[HSE06 hybrid DFT] SrLaSe2F [P4/nmm]: theoretical bandgap energy = 0.8 eV
[HSE06 hybrid DFT] PbTi(BO3)2 [R-3]: theoretical bandgap energy = 4.0 eV
[r2SCAN meta-GGA] Ti-Mn-Ru compound Ti3MnRu4 [P4/mmm]: theoretical bandgap energy = 0.0 eV
[HSE06 hybrid DFT] CuTi(PO4)2 [P2_1/m]: theoretical bandgap energy = 4.1 eV
[r2SCAN meta-GGA] La2Cu2Al [Immm]: theoretical bandgap energy = 0.0 eV
[HSE06 hybrid DFT] C12H10Br2CdN4S2 [C2/c]: theoretical bandgap energy = 2.2 eV
[HSE06 hybrid DFT] calcium zinc tungsten nitride (CaZn2WN4) [Pmn2_1]: theoretical bandgap energy = 3.5 eV
[HSE06 hybrid DFT] CuInZrTe3 [Cmcm]: theoretical bandgap energy = 0.1 eV
[r2SCAN meta-GGA] Hf-Co-In compound Hf4Co2In5 [P2/m]: theoretical bandgap energy = 0.0 eV
[HSE06 hybrid DFT] Sc(NH3)2Cl3 [P-1]: theoretical bandgap energy = 5.5 eV
[HSE06 hybrid DFT] cesium silver technetium fluoride (CsAgTcF6) [P-31c]: theoretical bandgap energy = 4.4 eV
[r2SCAN+U] barium lutetium cobalt oxide (BaLuCo4O7) [Cc]: theoretical bandgap energy = 1.0 eV
[r2SCAN meta-GGA] Pt-Hf-Ga compound Pt2HfGa [P6_3/mmc]: theoretical bandgap energy = 0.0 eV
[HSE06 hybrid DFT] TlIBr2 [R-3m]: theoretical bandgap energy = 2.3 eV
[GW (G0W0@r2SCAN)] ZnScRhO4 [Imma]: theoretical bandgap energy = 2.5 eV
[r2SCAN+rVV10] C13H13NO4 [P-1]: theoretical bandgap energy = 2.4 eV